First-principles data

MACE-MPA-0 (machine-learned potential) predicts that a two-dimensional structure of Pb3I5Cl (remark: doubtful: the cell and its end members may not have kept one structure) has a mixing enthalpy ΔH_mix with respect to PbI2 and PbCl2 in the same 2D structure of 0.344 meV atom⁻¹. HSEsol gives a two-dimensional structure of Pb3ICl5 (remark: doubtful: it includes the strain energy of another functional's geometry) a mixing enthalpy ΔH_mix with respect to PbI2 and PbCl2 in the same 2D structure of 2.387 meV atom⁻¹.